Na6MnCl8 (Fm-3m) | DFT-PBE | highest spin moment of any atom 4.487 Bohr magnetons